First-principles data

Crystal  System  Method  Remark  BE(Al 2p3/2) relative to E_vac of the surface prior to adsorption (single-line experimental calibration) [eV]
pristine (0001) facet of α-phase Al2O3  surface Al atom (bonded to 3 O, and to N of the adsorbate; 0.3 Å above the adsorbate-free surface's top heavy atom) beside intact adsorbed SiH2(NMe2)2, areal coverage of 0.73 per square nanometer  HSE06 ΔSCF on r2SCAN+rVV10 geometries  its lab check passed, but had no case like this; partly dissociated, with a bond stretched by over 18%; its calibration, in a metal, may not carry over; a bond of the surface opens  77.75